{"compound": "β-Si₃N₄(0001) (NH₂: 6.0 nm⁻², NH: 6.0 nm⁻²)", "system": "etch step (*N)2HfF2 + HF(g) + H2O(g) → (*N)HfF3 + *NH + H2O(g) (HF breaking the Hf-N back bond, with H2O as the proton's relay; once the site has reacted with 1 HF; Hf in place of the reacting Si atom; the site also has a dative bond to *NH; the site also has a dative bond to *NH2), 1.50 nm² surface cell", "method": "RPBE//r2SCAN+rVV10", "remark": "not checked against measurements; a proton is already shared or passed in the adsorbed state", "E(slab with both reactants co-adsorbed) − E(slab) − ΣE(isolated molecules) [eV]": -0.71}